Simulation summary

With r2SCAN+SOC, we obtain for the (1 1 0) surface plane of W4V5Nb (P4/mmm) (t_film = 8.6 Å) (remark: doubtful: it includes the strain energy of another functional's geometry) an E_surf of 2.93 J/m².

Calculations on the (0 1 0) surface plane of Sb3Te2Se2 (C2/m) (t_film = 10.7 Å) with DFT (r2SCAN) yield an E_surf of 0.27 J/m².

Calculations on the (100) surface of ScZrSi (P4/nmm) (4.0 Å film) with WC (remark: doubtful: it includes the strain energy of another functional's geometry) yield an E_surf of 1.68 J/m².

With DFT (LDA), we obtain for the (1 1 0) surface plane of Cr5V4 (I4/mmm) (t_film = 18.3 Å) (remark: doubtful: it includes the strain energy of another functional's geometry) an E_surf of 3.31 J/m².

Calculations on the (11-20) surface of MoN2 (P-6m2) (8.7 Å film) with DFT (r2SCAN) yield an E_surf of 3.26 J/m².

Calculations on the (11-20) surface plane of PtBa (P63/mmc) (t_film = 12.5 Å) with SCAN+rVV10 yield an E_surf of 0.89 J/m².

Calculations on the (110) surface of TiNb4Mo5 (P4/mmm) (9.0 Å film) with r2SCAN+SOC (remark: doubtful: it includes the strain energy of another functional's geometry) yield an E_surf of 2.59 J/m².

Calculations on the (0 1 0) surface plane of Ir5Mo (C2/m) (t_film = 5.8 Å) with DFT (PBEsol) yield an E_surf of 3.50 J/m².